Measurements on FePt3 (disordered fcc, Fm-3m) find a saturation moment per atom of 1 μB (disordered by cold working, low temperature). FePt3 (#139) was studied in r²SCAN+rVV10, where its total magnetic moment per atom equals 1.07 μB per atom.
Within TASK, Ti4RhCo3 (P4/mmm) (on the lattice of Sc4RhCo3) (remark: doubtful) is found to have a total magnetic moment per atom of 0.30 μB per atom.
Nb2Co (#164) was studied in r²SCAN, where its total magnetic moment per atom equals 0.44 μB per atom.
Within PBEsol+SOC, CaEuFe4Si4 (#65) (-2% (010) biaxial strain) is found to have a total magnetic moment per atom of 0.96 μB per atom.
Within HSE06, Er2Zr2O7 (#12) is found to have a total magnetic moment per atom of 0.55 μB per atom.
Within AM05, orthorhombic MnCoSi (Pnma) is found to have a total magnetic moment per atom of 1.09 μB per atom.
CoPdFe6Pt2Ni6 (#8) was studied in PBEsol, where its total magnetic moment per atom equals 1.41 μB per atom.
GaMnIr2 (P4/mmm) was studied in PBEsol, where its total magnetic moment per atom equals 1.00 μB per atom.
Within r²SCAN, Mn2Co5Pt (P4mm) is found to have a total magnetic moment per atom of 2.07 μB per atom.
MoCo5 (#65) (+3% (100) biaxial strain) was studied in BEEF-vdW, where its total magnetic moment per atom equals 0.90 μB per atom.
Within r²SCAN, Mn2FeMoO6 (R3) (remark: doubtful: the run may have ended in a false, metastable or unconverged electronic or spin state) is found to have a total magnetic moment per atom of 1.00 μB per atom.
Co2Cu2Ni3 (#160) was studied in PBEsol, where its total magnetic moment per atom equals 0.71 μB per atom.
In the lab, Ni3Fe (Cu3Au type, Pm-3m) shows a saturation moment per atom of 1.2 μB (0 K, ordered state). Ni3Fe (#139) was studied in r²SCAN, where its total magnetic moment per atom equals 1.27 μB per atom.
As measured, unstrained DyAgCu4 (AuBe5 type, F-43m) has a saturation moment per atom of 1.47 μB (polycrystal, 4.2 K, extrapolated to infinite field, Faraday magnetization). DyAgCu4 (#216) (using the UAgCu4 cell parameters) was studied in HLE17, where its total magnetic moment per atom equals 0.78 μB per atom.
Within LDA (VWN), D019 WCo3 (#194) (ferromagnetically ordered) (remark: doubtful: the smearing may have much effect on the result) is found to have a total magnetic moment per atom of 0.00 μB per atom.
CrRh2Pb (#139) (using the CrRh2Sn cell parameters) was studied in LDA, where its total magnetic moment per atom equals 0.00 μB per atom.